DD-RSH-CAM gives KIn3Br4 [Cmmm] a computed band gap of 2.41 eV.
HSE gives BaSrLaRuO6 [R3] (remark: not the ground state) a computed band gap of 2.31 eV.
r²SCAN gives B2NP [P3m1] (+3% biaxial strain in the (10-10) plane, other dimensions held) a computed band gap of 0.58 eV.
HSE gives Ni7Ag [Fm-3m] a computed band gap of 0.00 eV.